Simulation summary

Compound & Space group & Case & Theory & Result \\
\hline
tetragonal Ag$_{2}$Ga$_{5}$Al intermetallic & I4/mmm & - & MACE-MPA-0 (machine-learned potential) & elastic constant C$_{11}$ 45.46 GPa; elastic constant C$_{12}$ 55.85 GPa; elastic constant C$_{13}$ 46.04 GPa; elastic constant C$_{33}$ 55.91 GPa; elastic constant C$_{44}$ -5.48 GPa \\
monoclinic ZrSnSi$_{2}$O$_{7}$ & C2 & - & DFT-r2SCAN & theoretical E$_{gap}$ 3.49 eV \\
MgPbSeS & I41md & on the lattice of MgCdSeS & DFT-r2SCAN & average nearest-neighbor distance 2.568 Å; average Pb-site bond length (6 nearest neighbors) 2.813 Å \\
trigonal Zr$_{3}$NbGa$_{2}$C$_{2}$ (zirconium niobium gallium carbide) & P3m1 & - & DFT-PBEsol & mean atomic volume 15.9 Å³ per atom \\